Within r²SCAN+rVV10//rev-vdW-DF2, the reaction H2O* + O* → 2 OH* on Rh(211) (remark: the same calculation in rev-vdW-DF2 missed its lab check; the barrier may be too low, as DFT didn't follow the whole path; a lower minimum lies just before the saddle; the slab's lower magnetic state isn't used) is found to have an energy barrier measured from the isolated adsorbed reactants of 0.03 eV.